At the r2SCAN meta-GGA level, B20 SnRh shows a bulk elastic modulus of 160 GPa. According to r2SCAN meta-GGA, In2CaAs2 [R-3m, No. 166] has a bulk elastic modulus of 53 GPa. According to r2SCAN meta-GGA, LaLi6Sb3 [R-3m, No. 166] has a bulk elastic modulus of 40 GPa. At the r2SCAN meta-GGA level, Hf6BaRbN9 [Imm2, No. 44] shows a bulk elastic modulus of 162 GPa. At the r2SCAN meta-GGA level, AlScBeZnO5 [Pc, No. 7] shows a bulk elastic modulus of 191 GPa. At the r2SCAN meta-GGA level, BiTa2 [P4/nmm, No. 129] shows a bulk elastic modulus of 57 GPa. At the r2SCAN meta-GGA level, SrBaSiO4 [Pnma, No. 62] shows a bulk elastic modulus of 86 GPa. According to r2SCAN meta-GGA, AlZn2Nb [P4/mmm, No. 123] has a bulk elastic modulus of 137 GPa. At the r2SCAN meta-GGA level, CsSr3Mg7Al9N16 [P1] shows a bulk elastic modulus of 136 GPa. At the r2SCAN+rVV10 level, (CH4)2(S6) [P-3, No. 147] shows a bulk elastic modulus of 8 GPa. At the r2SCAN+rVV10 level, Cd5CaAs2Cl6 [P-3m1, No. 164] shows a bulk elastic modulus of 36 GPa. According to r2SCAN+U, Ti15FeO32 [I-4m2, No. 119] has a bulk elastic modulus of 190 GPa.